hexagonal ThAl₃ in P6₃/mmc, hexagonal; r2SCAN; solar-weighted absorptance of a planar surface 34 %; LSPR quality factor −ε′/ε″ (λ = 800 nm) 0.14; reflectivity at 800 nm 67 %; visible light transmission (VLT) at 10 nm film thickness 15 %
trigonal AcTh₂BiSb₂ in P3̄m1, trigonal; isotropic Eliashberg theory in PBEsol; superconducting transition temperature from isotropic Eliashberg theory 0.0 K
L12 hafnium trialuminide in Pm3̄m, cubic; r2SCAN; density 6.41 g/cm^3; energy relative to the most stable decomposition products 29 meV per atom; Fermi-level density of states 0.44 per eV per atom; vs measured: HfAl3 (I4/mmm): density = 6.31 g/cm³ (X-ray)
Ta2O3F4 in P4/m; HSE06; static εr 11.1
CaCoSi in P4/nmm; r2SCAN+rVV10; density 3.91 g/cm^3; atomisation energy per atom 4.49 eV per atom; Fermi-level density of states 0.425 per eV per atom
monoclinic ScSF in C2/m, monoclinic; r2SCAN+D4; ΔHf -3.07 eV per atom
tetragonal Ba₂Hg in I4/mmm, tetragonal; PBEsol; logarithmic average phonon frequency ω_log 6.1 meV; λL (clean limit) 65 nm; superconducting coherence length in the clean limit 1568 nm; twice the first moment of the Eliashberg function α²F(ω) 22 meV²
tetragonal Zr₃Re₂In in P4/mmm, tetragonal; phonons alone in PBEsol, at 300 K; electron MFP at 300 K 6.8 nm